Calculated properties

| Compound | Case | Method | Q<sub>Bader</sub> of Zr (ground state) [e] | Final-state partial charge on Zr from Bader analysis, including the charge of the core hole [e] |
|---|---|---|---|---|
| bare monoclinic-phase ZrO<sub>2</sub> (-111) substrate | surface Zr atom (bonded to 6 O, and to P of the adsorbate; 1.1 Å below the adsorbate-free surface's top heavy atom) beside intact adsorbed PH3, areal coverage of 0.75 per square nanometer | r2SCAN on r2SCAN+rVV10 geometries | 2.61 | 2.63 |